Simulation summary

Q: What does optB88-vdW//rev-vdW-DF2 give for the decomposition step of surface-bound cyclic CH(CH$_{3}$)CH$_{2}$CH$_{2}$CH$_{2}$CH$_{2}$ to cyclic C(CH$_{3}$)CH$_{2}$CH$_{2}$CH$_{2}$CH$_{2}$ plus adsorbed H on Ir(211) (remark: the same calculation in rev-vdW-DF2 missed its lab check)?
A: The reaction barrier measured from the adsorbed reactant is 0.50 eV and the transition-state energy referenced to the vapor-phase reactant is -0.45 eV.

Task: estimate the ωB97M-V/SMD//B3LYP-D4 with no outer waters result for [MnF$_{2}$(H$_{2}$O)$_{4}$](aq) (octahedral, sextet).
Answer: bond order between manganese and fluorine from Wiberg analysis 0.24 and Mn–O(water) Wiberg bond order 0.12

Task: estimate the HSE06 on r2SCAN geometries result for an O atom (bonded to 1 In and 2 Ga; 2.59 Å from the defect) at an O vacancy holding one H (charge -1; as H on metal; the missing O was bonded to 2 Ga and 2 Zn; nearest metals Zn at 1.3 Å, Zn at 1.6 Å, Ga at 2.3 Å, In at 2.8 Å and Ga at 3.2 Å) in amorphous InGaZnO$_{4}$ quenched at 3 K/ps (remark: such values missed their lab check; a learned potential made the glass; it may ionize in a larger cell; metals trap two of the electrons, and in HSE06 such forms are almost never as stable as charge +1).
Answer: ¹⁷O NMR quadrupolar coupling parameter C_Q 5.17 MHz

Q: What does harmonic transition-state theory on RPBE//rev-vdW-DF2 give for cyclo[C(CH$_{2}$CH$_{3}$)(SiH)CHCHCHCH]* decomposition to adsorbed ethylcyclopentadienyl and SiH* over Ni/Si-terminated NiSi(111)?
A: The log10 of the reverse reaction rate per site in s⁻¹ at unit coverages and 300 °C is 1.2.